Calculated properties

r2SCAN run on AlRh [Pm-3m, No. 221], vacancy-mediated migration of antimony, on the Al sublattice, in a pair with one Al vacancy (remark: this method missed its lab check; an upper bound) finished: Ea for diffusion at constant cv = 1.62 eV
PBEsol run on bare Mo(110), band of the C-H stretch of CH bonded to two C and two Mo (the lower in wavenumber of 2 such; one mode per cell) at the reacting site after the step aniline → NHPh* + H* (aniline dissociates at a bond to H), 1.1 nm² cell (remark: such values missed their lab check in r2SCAN+rVV10; the product may have lower forms) finished: harmonic frequency ω = 2763 cm⁻¹
rev-vdW-DF2 run on Br in place of one Mo atom 1.7 Å below the Si-terminated hexagonal MoSi2(10-11) surface, Br relaxes off the site (remark: this method missed its lab check on pure metals; a host atom moved far off its site; metastable, as a structure with a displaced host atom lies lower; reference state: a host atom moved far off its site) finished: energy of the impurity at this site relative to the same kind of site 4.6 Å deep (negative means more stable here) = -4.38 eV
r2SCAN run on NbAs [I41md], free-standing 1.13 nm thick (112) film, 10 atomic layers, unlike faces with the top one Nb-terminated, with 3.2 F atoms/nm² adsorbed in an ordered layer on the top face, 300 K, current along [1-10] (remark: not checked against measurements; magnetic here, unlike the bulk, perhaps spuriously; functionals differ widely on its moments; very sensitive to the Fermi level) finished: Sharvin conductance per unit width = 0.943 G₀/nm, ballistic electrical conductance divided by cross-section area = 0.0645 ×10¹⁵ S/m², ballistic conductance per unit area relative to bulk = 1.15, conductivity normalised by its bulk value at the same constant τ = 0.500, percentage of ballistic conductance carried by majority-spin electrons = 90 %, fraction of the adsorbate-free film's ballistic conductance along the same lattice direction = 1.33
DD-r2SCAN + one-dimensional multiphonon theory with HSE06 coupling run on 4H-CSi, nearest-neighbor P_C–V_C pair, hexagonal–hexagonal C site pair, spin magnetic moment per defect of 1 μB at charge 0 and 0 μB at charge -1 (remark: one charge is never the lowest (negative U); the carrier changes its orbital on the way; such values missed their lab check badly, and real capture can be far faster) finished: electron trapping cross-section at 300 K, direct multiphonon mechanism, trap charge 0 before capture = 5e-16 cm²
PBEsol on HSE06 geometries run on AlN, nearest-neighbor Be_Al–Zr_Al pair, charge +1, spin 1/2, about C1 symmetry, nucleus: Al with 4 N at 1.87 to 1.90 Å, 1.89 Å from the atom with the most spin, the higher in isotropic coupling's size of 2 such finished: aluminum-27 nuclear quadrupole coupling eQV_zz/h = 4.53 MHz, net spin within the atom's Voronoi cell = 0.000 electrons
r2SCAN run on amorphous indium gallium oxide with an atomic In:Ga ratio of 2:1, In atom (neighbours O at 2.06, 2.25, 2.27, 2.43 and 2.48 Å; H at 2.16 Å; nearest metal Ga at 2.99 Å; 1.9 Å from the defect) with the most spin in its sphere at an O vacancy with one H 2.7 Å away (charge 0; as H on metal; the missing O was bonded to 2 In and 2 Ga; the metals nearest to the vacant site are In at 1.9 Å, Ga at 2.1 Å, In at 2.2 Å, Ga at 2.5 Å and Ga at 3.6 Å) (remark: not checked against measurements; a learned potential made the glass; this method's Ga and In couplings were 30 to 70% too small in two measured radicals; the isotropic part lacks core polarization; this form is never the stable one in HSE06) finished: ¹¹⁵In hyperfine tensor average (Axx + Ayy + Azz)/3 = 3063 MHz, ¹¹⁵In hyperfine coupling tensor principal component (smallest in magnitude) = 2996 MHz, principal value of A(¹¹⁵In) with the second-largest magnitude = 3000 MHz, largest-magnitude eigenvalue of the In-115 hyperfine matrix = 3192 MHz
RPBE on r2SCAN geometries run on Cu_i in amorphous W4N, geometry-optimized from the largest cavities, site average (remark: the same calculation in r2SCAN missed its lab check; a learned potential made the glass; an estimate, as the glass settled further at some sites; single hops understate the barrier to diffusion) finished: solution energy at the saddle point of the lowest-barrier hop, relative to bulk Cu = 2.75 eV
LAK with a full core hole on r2SCAN geometries run on amorphous indium zinc oxide with an atomic In:Zn ratio of 2:1, O atom (neighbours Zn at 1.96 Å (which has 4 O), Zn at 2.00 Å (5 O), In at 2.14 Å (4 O), In at 2.42 Å (6 O)), pristine, quenched model 7, 1 eV broadening, energies calibrated against the measured ZnO peak (remark: such values missed their lab check; a learned potential made the glass) finished: oxygen K-edge XAS onset (0.25 Mb cross-section threshold) = 531.42 eV, intensity-weighted mean energy of the O K-edge absorption (528–548 eV) = 538.17 eV, energy position of peak 1 of 3 in the O K-edge X-ray absorption near-edge structure = 534.0 eV, O K-edge absorption peak energy (2nd of 3 peaks) = 537.9 eV, E_peak (O K-edge absorption, peak 3 of 3) = 540.3 eV
r2SCAN on r2SCAN+rVV10 geometries run on polar o-phase (Pca21) ZrO2 (001) film with 6 layers of metal ions and vacuum on both sides, polarization along the c axis, 1×2 cell, 2 added OH⁻ ions on the positive face and 2 added H⁺ ions on the negative face, 1 La_Zr with 1 F_O in the 53 Å² cell, dopants in the outer cation layer of the negative polar surface (remark: not checked against measurements; sensitive to the arrangement of H) finished: change in the vacuum level difference across the slab relative to the undoped slab (positively polarised face minus negatively polarised face) = -0.11 eV
HSE06 on r2SCAN geometries run on amorphous Ga-Zn oxide (Ga:Zn = 2:1), Ga atom (bonded to 4 O; 3.86 Å from the defect) at an O vacancy (charge 0; the missing O was bonded to 2 Ga and 1 Zn; nearest metals Ga at 1.5 Å, Ga at 1.5 Å, Zn at 2.3 Å, Ga at 2.9 Å and Ga at 3.3 Å) (remark: such values missed their lab check; a learned potential made the glass) finished: quadrupole interaction constant C_Q of the ⁷¹Ga nucleus = 15.8 MHz
PBEsol on HSE06 geometries run on monoclinic ZrO2 [P21/c], In on Zr's site, charge +1, spin 1, about C1 symmetry, nucleus: In with 6 O at 2.08 to 2.34 Å, part of the defect, 2.21 Å from the atom with the most spin (remark: a lower, rearranged state exists) finished: NQCC of ¹¹⁵In = 128 MHz, net spin within the atom's Voronoi cell = -0.001 electrons
ωB97M-V//ωB97X-D3(BJ) run on initial complex formed between SiHCl2OH and H2O in the gas phase before protolytic cleavage to SiCl2(OH)2 and H2, spin multiplicity 1 (remark: not checked against measurements) finished: H_rel (298 K, separated reactants as zero) = -28.8 kJ/mol
HSE06 run on monoclinic (P21/c) Hf0.25Zr0.75O2 with Ti on 6.25% of the cation sites, stress-free, one quasi-random Zr23Hf7Ti2O64 cell finished: mean static dielectric constant at fixed strain = 20.3, lowest principal static dielectric constant at constant strain = 16.4, second-largest principal static permittivity at constant strain = 20.8, maximum principal value of the clamped static dielectric tensor (constant strain) = 23.5
HSE06 ΔSCF on r2SCAN+rVV10 geometries run on aminated m-HfO2(001) with 3.8 bridging NH2/nm² and 3.8 bridging OH/nm², F atom (bonded to B) of intact adsorbed BF3, surface coverage 0.95 nm⁻² (remark: its lab check passed, but had no case like this; the surface is metastable, as it has a lower form) finished: binding energy Eb of the fluorine 1s level with respect to the vacuum level of the surface without adsorbates (calibrated to one measured line) = 690.41 eV
rev-vdW-DF2//r2SCAN+rVV10 run on Ge(111):Cl (one Cl atop each top-layer Ge atom) at an added Cl coverage of 6.4 per nm², removal of one surface atom as GeCl2(g), 1.25 nm² slab cell (remark: not checked against measurements; a rebuilt layer, which a real surface needn't reach; an upper bound) finished: lowest-energy removal cost among the sites examined, any ligands taken off the surface = 0.62 eV
r2SCAN run on Os [P6_3/mmc, No. 194], vacancy-mediated migration of platinum, on the Os sublattice, in a pair with one Os vacancy finished: QB(Pt, TS) from Bader charge analysis = -0.47 e, Pt magnetic moment at the saddle point = 0 μ_B, relaxation volume at the saddle point = 0.2 Å^3, nearest platinum-osmium distance at the transition state = 2.69 Å
rev-vdW-DF2//r2SCAN+rVV10 run on (100) face of β-ZrF4, ligand transfer F* + SiFCl3 → Cl* + SiF2Cl2, which hands Cl to a top Zr atom (originally bonded to 6 F), 1.54 nm² slab cell (remark: r2SCAN+rVV10 missed its lab check on barriers) finished: forward activation barrier starting from the adsorbed reactant = 0.97 eV, TS energy relative to separated reactants = 0.48 eV, backward barrier from the adsorbed product state = 0.82 eV, effective barrier including desorption, defined as the largest rise from any state to a later state = 0.97 eV
RPBE//rev-vdW-DF2 run on reaction Rh(acac)(cod)* + O* → Rh(cyclo[CCH2CH2CHCHCH2CH2CH])(acac)* + OH* on Rh(100), acac: acetylacetonate, cod: 1,5-cyclooctadiene (remark: this method puts whole depositions too far uphill) finished: ΔE of reaction with adsorbates at infinite separation = -0.53 eV
RPBE on r2SCAN geometries run on RuSi [Pm-3m, No. 221], vacancy-mediated migration of silver, substitutional on the Si site, paired with a Si vacancy, chemical potentials limited by the elemental phases or spontaneous vacancy formation, competing compounds neglected (remark: the same calculation in r2SCAN missed its lab check; may not be converged with the cell's size; diffusion in real samples may be far faster) finished: diffusion activation energy at the equilibrium vacancy concentration under Ru-rich conditions = 2.30 eV, diffusion activation energy at the equilibrium vacancy concentration under Si-rich conditions = 2.77 eV
r2SCAN run on amorphous-phase Ga2O3, Ga atom (bonded to 4 O at 1.84 to 1.86 Å) (the higher in coupling of 2 such), quenched sample no. 7, free of defects (remark: such values missed their lab check; a learned potential made the glass) finished: quadrupole interaction constant C_Q of the ⁷¹Ga nucleus = 11.3 MHz, EFG asymmetry parameter η = 0.52
r2SCAN run on zinc-blende GeSi, nearest-neighbor C_Si–H_i pair, an ordered alloy, charge 0, C3v symmetry, local vibrational mode: the 2nd highest of 4, a bend or wag of H across its bond to C, 2-fold degenerate finished: fractional contribution of the defect's hydrogen atom to the kinetic energy of the mode = 0.92, fractional contribution of the defect's carbon atom to the kinetic energy of the mode = 0.07
HSE06 on r2SCAN geometries run on non-crystalline In–Ga–Zn oxide with [In]:[Ga]:[Zn] = 3:1:1, In atom (neighbours O at 2.09, 2.09, 2.16 and 2.24 Å; H at 2.23 Å; nearest metal Ga at 2.83 Å; 2.1 Å from the defect) at an O vacancy with one H 3.0 Å away (charge 0; as H on metal; the missing O was bonded to 2 In, 1 Ga and 1 Zn; the metals nearest to the vacant site are In at 2.0 Å, In at 2.1 Å, In at 2.5 Å, Zn at 2.6 Å and Ga at 3.2 Å) (remark: not checked against measurements; a learned potential made the glass; this method's Ga and In couplings were 30 to 70% too small in two measured radicals; the isotropic part lacks core polarization; this form is never the stable one in HSE06) finished: ¹¹⁵In hyperfine tensor average (Axx + Ayy + Azz)/3 = 1404 MHz, ¹¹⁵In hyperfine coupling tensor principal component (smallest in magnitude) = 1356 MHz, principal value of A(¹¹⁵In) with the second-largest magnitude = 1358 MHz, largest-magnitude eigenvalue of the In-115 hyperfine matrix = 1497 MHz
LC-ωPBE-D3(BJ)/SMD//B3LYP-D4 run on Si-Si bond rupture of Si(OH)F-Si under attack by water (with help from NH3) in aqueous solution, on an edge of a ten-atom cage of silicon with H caps, as on a (100) face (cluster model), explicit solvation by 3 further H2O, 1 mol dm⁻³ etchant, by an associative mechanism (remark: this method missed its lab check) finished: reactant-complex free energy at 25 °C, referenced to the free reactants = -1.1 kJ/mol, relative Gibbs energy of TS1 (Si-O bond forming and H transfer, 25 °C, separated reactants taken as zero) = 41.1 kJ/mol, Gibbs free energy of the first intermediate (adduct) relative to the separated reactants at 25 °C = 8.2 kJ/mol, ΔG(separated reactants → TS2) for Si–Si bond cleavage at 25 °C = 46.6 kJ/mol, second-intermediate free energy referenced to the free reactants (bond broken, entering group bonded to the centre, 25 °C) = 17.1 kJ/mol, G(TS3, H transfer) − G(isolated reactants) at 25 °C = 22.5 kJ/mol